First-principles data

Q: What does r²SCAN give for La5Ni3Ga2Si3BrF [R3m]?
A: The heat of formation is -1.21 eV/atom.

Task: estimate the r²SCAN result for Li15MnO8 [#6].
Answer: heat of formation -1.73 eV/atom